With hybrid DFT (HSE06), we obtain for AgCuTiTe3 (C2/m) a theoretical energy gap of 0.53 eV.

With DFT (r2SCAN), we obtain for Fe4Zn (Fmmm) a ħω_p (intraband, unscreened) of 6.28 eV, a lowest principal unscreened plasma frequency of 5.46 eV, a lowest plasmon energy of 15.44 eV, a LSPR quality factor −ε′/ε″ (λ = 633 nm) of 0.32, an opaque-surface solar absorptance α_sol of 36 % and a daylight transmission at 10 nm thickness of 27 %.

Calculations on Li3USn2Se6 (C2/m) with DFT (r2SCAN) yield a density of states effective mass for electrons of 6.3 m_e, an effective density of states in the conduction band at 300 K of 4e+20 cm^-3, an E(next same-spin CB) − E(lowest CB) of 0.01 eV, a hole effective mass of 0.78 m_e, a m*_DOS,h of 1.4 m_e and a 300 K effective density of valence-band states NV of 4.3e+19 cm^-3.

Calculations on YScMg2Au4 (R-3m) with DFT (r2SCAN) yield an elastic constant C11 of 151 GPa, an elastic constant C12 of 72.9 GPa, an elastic constant C13 of 78.1 GPa, an elastic constant C33 of 115 GPa, an elastic constant C44 of 32.8 GPa and an elastic constant C14 of -9.4 GPa.

With DFT (r2SCAN), we obtain for Ca2Ru2Ga2C (C2/m) a R(450 nm) of 49 %, a R(550 nm) of 47 %, a R(633 nm) of 49 % and a R(650 nm) of 50 %.

With DFT (r2SCAN), we obtain for Sr2H3Br (P-3m1) a ΔHf of -1.13 eV per atom.

Calculations on IrVI6 (P-31m) with r²SCAN+U+rVV10 yield a mean Ir Bader volume of 18.1 Å^3, a mean V Bader volume of 11.2 Å^3 and a mean I Bader volume of 41.1 Å^3.

With DFT (r2SCAN), we obtain for YRhGa5 (P4/mmm) an average imaginary part of the interband relative permittivity (800–2500 nm) of 30.